Computed values

| Formula | System | Method | Remark | Result |
|---|---|---|---|---|
| amorphous SiO2 with a surface OH density of 4.1 nm⁻² | etch step (*O)2SiF2 + HCl(g) + NH3(g) → (*O)SiClF2 + *OH + NH3(g) (HCl breaking the Si-O back bond, with NH3 as the proton's relay; once the site has reacted with 1 HF), Si center, neighbors before reaction F (1.57 Å), F (1.58 Å), O (1.60 Å) and O (1.61 Å), scission of the 1.61 Å bond, 1.45 nm² cell | HSE06-D3(BJ)//r2SCAN+rVV10 with a CCSD(T) cluster correction | not checked against measurements; a proton is already shared or passed in the adsorbed state; one patch of a glass that a learned potential made; one site of one small amorphous model; the surface is metastable, as it has a lower form | co-adsorption energy of both molecules before reaction (negative if bound) -1.87 eV |
| Ge(100)-(2×1), with one H on each dimer atom | etch step (*Ge)2GeF2 + HF(g) + NH3(g) → (*Ge)GeF3 + *GeH + NH3(g) (HF breaking the Ge-Ge back bond, with NH3 as the proton's relay; once the site has reacted with 1 HF), 1.28 nm² cell | HSE06-D3(BJ)//r2SCAN+rVV10 with a ωB97M-V cluster correction | not checked against measurements | co-adsorption energy of both molecules before reaction (negative if bound) -1.06 eV; reaction energy (from the separated reactants to the separated products) -0.09 eV; reaction energy (from the separated reactants to the adsorbed products, before desorption) -0.38 eV; desorption energy of the gaseous product 0.30 eV |